Q: What does HSE06 give for NbAc$_{2}$O$_{4}$N (space group Pnma)?
A: The calculated smallest direct gap is 3.75 eV.

Q: What does HSE06 give for potassium beryllium phosphide (KBeP) (space group P6$_{3}$/mmc)?
A: The calculated smallest direct gap is 1.96 eV, the density is 2.11 g/cm³ and the E$_{compound}$ − E$_{competing}$ phases is 30 meV per atom.

Task: estimate the HSE06 result for cesium thorium oxide (Cs$_{2}$ThO$_{3}$) (space group C2/m).
Answer: calculated smallest direct gap 4.42 eV

Task: estimate the HSE06 result for HfSnS3 (space group Pnma).
Answer: calculated smallest direct gap 1.90 eV and density 5.17 g/cm³
In experiments on HfSnS3 (Pnma), the density is 5.578 g/cm³ (orthorhombic, calculated from X-ray cell).

Task: estimate the LDA result for lithium magnesium zirconium fluoride (Li$_{2}$MgZrF$_{8}$) (space group I$\bar{4}$).
Answer: calculated smallest direct gap 6.38 eV

Q: What does HSE06 give for potassium uranium oxide (K$_{2}$UO$_{4}$) (space group I4/mmm)?
A: The calculated smallest direct gap is 4.09 eV.

Task: estimate the HSE06 result for AuK$_{3}$SO$_{4}$ (space group P$\bar{4}$3m).
Answer: calculated smallest direct gap 4.22 eV

Task: estimate the HSE06 result for rubidium yttrium selenide (RbYSe$_{4}$) (space group P4/nbm).
Answer: calculated smallest direct gap 2.10 eV